Computed values

According to optB88-vdW//r²SCAN+rVV10, the reaction Ru(tmm)(CO)3 → Ru(tmm)(CO)2* + CO* (Ru(tmm)(CO)3 = tricarbonyl(trimethylenemethane)ruthenium) at a full inhibitor layer of acetic acid (bound by AcOH → C2H3O2* + ½ H2; 7.6 per nm²) on clean Ru(0001) surface (supercell area of 1.57 nm²) (remark: not checked against measurements; a surface atom is drawn up, over an unknown barrier; from a constrained structure, not a true saddle; its electronic state is in doubt; other bonds change too) has a saddle-point energy relative to the isolated reactants of 5.40 eV, an activation energy E_a referenced to the adsorbed state of 5.88 eV and an inhibitor-induced shift in transition-state energy (inhibited minus uninhibited surface, each at its best site) of 8.55 eV.